When ZrO2 with the monoclinic P21/c structure and dual cation substitution by Si (3.12%) and Ce (3.12%) (fully relaxed Zr30SiCeO64 supercell, one special quasi-random structure) is calculated with r²SCAN+rVV10, the average Bader charge of Si is 3.29 e, the average Bader charge of Zr is 2.68 e, the average Bader charge of Ce is 2.41 e and the average Bader charge of O is -1.35 e.
We ran r²SCAN+rVV10 on antipolar orthorhombic Pbca HfO2 with cation fractions of 6.25% silicon and 6.25% cerium (fully relaxed Hf28Si2Ce2O64 supercell, one special quasi-random structure) and found that its average Bader charge of Si is 3.27 e, its average Bader charge of Hf is 2.73 e, its average Bader charge of Ce is 2.41 e and its average Bader charge of O is -1.37 e.
We ran r²SCAN+rVV10 on ZrO2 with the monoclinic P21/c structure and dual cation substitution by Si (3.12%) and Ti (3.12%) (fully relaxed Zr30SiTiO64 supercell, one special quasi-random structure) and found that its average Bader charge of Si is 3.29 e, its average Bader charge of Zr is 2.68 e, its average Bader charge of Ti is 2.34 e and its average Bader charge of O is -1.35 e.